Calculated properties

the reaction CH3O* → CH3* + O* on Ru(0001) / RPBE//rev-vdW-DF2 (remark: not checked against measurements) / reaction energy E$_{rxn}$, non-interacting separate adsorbates -0.77 eV